At the r²SCAN level, Al$_{2}$CFe$_{4}$ (I4$_{1}$/amd) shows a net magnetization of 0.3 μB per atom.
At the r²SCAN level, B$_{4}$Lu (P4/mbm) shows an energy width ΔE of the hyperbolic window of 0.00 eV and an average interband contribution to Im(ε) in the 800–2500 nm range of 28.
At the r²SCAN level, Cu$_{3}$Ga$_{4}$PtSr$_{2}$ (P$\bar{4}$m2) shows a number of 5d electrons per platinum atom in filled states of 9.1, an occupied Pt 5d band center relative to the Fermi level of -3.51 eV, a number of 3d electrons per copper atom in filled states of 9.7, an occupied Cu 3d band center relative to the Fermi level of -3.17 eV, a number of 4s electrons per gallium atom in filled states of 1.4 and an occupied Ga 4s band center relative to the Fermi level of -6.25 eV.
According to r²SCAN shifted to the HSE06 gap, As$_{6}$H$_{4}$Mg$_{7}$O$_{24}$ (P$\bar{1}$) has a RI at 589 nm (vibration direction 30° from a) of 1.66, a refractive index at 589 nm at 38° to the c axis of 1.68 and a refractive index at 589 nm in a direction 40° from the b axis of 1.70.
According to r²SCAN+rVV10 shifted to the HSE06 gap, Cl$_{6}$CsHTc (Cm) has a n$_{∞}$ of 1.85, an ion-clamped dielectric constant of 3.43, a refractive index at 589 nm of 1.92, a long-wavelength birefringence of 0.143, a birefringence Δn at 589 nm of 0.168 and a constringence of 15.
At the r²SCAN level, IrNa$_{4}$Rh$_{3}$S$_{8}$ (R$\bar{3}$m) shows a formation energy of -0.9 eV/atom.
At the r²SCAN level, CuMnSe$_{3}$Sr (Cmcm) shows a formation energy of -1.1 eV/atom.
At the HSE06 level, C$_{11}$H$_{10}$N$_{2}$O$_{2}$ (P2$_{1}$) shows a calculated E$_{g}$^dir of 4.38 eV and a bandgap calculated with spin–orbit coupling (SOC) of 4.38 eV.
According to r²SCAN+SOC, B$_{4}$O$_{14}$Sr$_{5}$Te (P4/mnc) has a spin splitting of the valence band of 0.00 meV, a valence-band linear Rashba/Dresselhaus spin-splitting coefficient of 0.00 eV Å, a SOC-induced conduction-band spin splitting of 0.00 meV and a conduction-band spin-splitting constant α of 0.00 eV Å.
According to r²SCAN, PuSi$_{2}$ (P6/mmm) has a compression modulus of 100 GPa.
According to r²SCAN, tetragonal CeCdV₂O₈ (I4̄m2) has a mean Ce Bader volume of 14.9 Å^3, a mean Cd Bader volume of 13.6 Å^3, a mean V Bader volume of 7.5 Å^3 and a mean O Bader volume of 14.8 Å^3.
According to r²SCAN, Cu$_{6}$ScY$_{5}$ (Immm) has a 450 nm reflectance of 33 %, a 550 nm reflectance of 41 %, a 633 nm reflectance of 47 % and a 650 nm reflectance of 51 %.